Within r2SCAN meta-GGA, monoclinic IrPdIn (No. 12) is found to have a density ρ of 14.14 g/cm^3, a mean NN distance of 2.758 Å, a lattice constant a of 8.640 Å, a b lattice parameter of 4.089 Å, a cell length c of 5.653 Å and a lattice angle β of the conventional cell of 103.5 degrees.
monoclinic Mg₂LaYNi₄Ga₄ (No. 12) was studied in r2SCAN meta-GGA, where its density ρ equals 6.309 g/cm^3, its mean NN distance equals 2.571 Å, its lattice constant a equals 15.54 Å, its b lattice parameter equals 4.175 Å, its cell length c equals 7.231 Å and its lattice angle β of the conventional cell equals 117.6 degrees.
Within r2SCAN meta-GGA, tetragonal ZnAlBO₄ (No. 82) is found to have a density ρ of 3.924 g/cm^3, a mean NN distance of 1.589 Å, a lattice constant a of 4.498 Å, a cell length c of 6.993 Å and a d_avg (O site to first-shell neighbours) of 1.474 Å.
Within r²SCAN+D3(BJ), monoclinic ZnThBr₆ (No. 12) is found to have a density ρ of 5.062 g/cm^3, a mean NN distance of 2.651 Å, a lattice constant a of 6.780 Å, a b lattice parameter of 11.73 Å, a cell length c of 6.766 Å and a lattice angle β of the conventional cell of 108.7 degrees.
Within r2SCAN meta-GGA, tetragonal CuTaN₂ (copper tantalum nitride) (No. 141) is found to have a density ρ of 10.31 g/cm^3, a mean NN distance of 2.081 Å, a lattice constant a of 4.011 Å, a cell length c of 10.91 Å and an average of the 6 shortest interatomic distances from the Cu site of 2.333 Å.
Within r2SCAN meta-GGA, trigonal In₃Al₃P₂Sb₄ (No. 156) is found to have a density ρ of 4.638 g/cm^3, a mean NN distance of 2.591 Å, a lattice constant a of 4.335 Å, a cell length c of 21.43 Å and an average of the 4 shortest interatomic distances from the In site of 2.687 Å.
Within r2SCAN meta-GGA, rhombohedral GaAl₂BN₄ (No. 160) is found to have a density ρ of 4.132 g/cm^3, a mean NN distance of 1.771 Å, a lattice constant a of 3.003 Å, a cell length c of 29.42 Å and a d_avg (N site to first-shell neighbours) of 1.837 Å.
trigonal RbGaPH (No. 156) was studied in r2SCAN meta-GGA, where its density ρ equals 3.642 g/cm^3, its mean NN distance equals 2.082 Å, its lattice constant a equals 3.958 Å, its cell length c equals 6.292 Å and its average of the 3 shortest interatomic distances from the Rb site equals 2.665 Å.
Within r2SCAN meta-GGA, Ti2Au (I4/mcm) is found to have a density ρ of 9.212 g/cm^3, a mean NN distance of 2.659 Å, a lattice constant a of 6.368 Å, a cell length c of 5.205 Å and an average of the 15 shortest interatomic distances from the Ti site of 3.111 Å.
Within DFT (PBEsol), Gd3GaO (Pm-3m) (-3.6% uniaxial strain along [001]) (remark: not the ground state) is found to have a density ρ of 9.111 g/cm^3, a mean NN distance of 2.508 Å, a shortest bond length from Gd to its first coordination sphere of 2.265 Å, a maximum distance from Gd to its first-shell neighbors of 2.368 Å and an avg. transverse strain εT of 0.797 %.
Within HSE06 hybrid DFT, rhombohedral Li₂NbSbO₆ (No. 148) is found to have a density ρ of 5.185 g/cm^3, a mean NN distance of 1.968 Å, a lattice constant a of 5.132 Å, a cell length c of 13.67 Å and an average of the 6 shortest interatomic distances from the Sb site of 1.972 Å.
Within DFT (PBEsol), cubic Pd₂Si (dipalladium silicide) (No. 225) is found to have a density ρ of 8.847 g/cm^3, a mean NN distance of 2.449 Å, a lattice constant a of 5.656 Å and an average of the 10 shortest interatomic distances from the Pd site of 2.676 Å. In the lab, Pd2Si (P-62m) shows a density of 9.59 g/cm³.